DFT results

* GeF2 (space group P-3m1): rev-vdW-DF2 calculated Eg (direct) 3.45 eV
* MgSb2Te4 (space group R-3m): HSE calculated Eg (direct) 0.95 eV
* tetragonal Na₂LiVS₄ (space group I4̄2m, no. 121): HSE calculated Eg (direct) 2.00 eV
* rhombohedral PbBi₆Te₁₀ (space group R3̄m, no. 166): HSE06+D3 calculated Eg (direct) 0.64 eV, ρ 8.26 g cm⁻³, ΔE vs. competing phases 0 meV per atom
* KIO2F2 (space group P-4): HSE calculated Eg (direct) 5.83 eV
* cubic SnF₃ (space group Fm3̄m, no. 225): HSE calculated Eg (direct) 4.62 eV
* orthorhombic beryllia (space group Pbca, no. 61): HSE calculated Eg (direct) 9.19 eV; vs experimental value: BeO (P63mc): band gap = 10.6 eV
* K2MgPb (space group Cmcm): r2SCAN+rVV10 calculated Eg (direct) 0.34 eV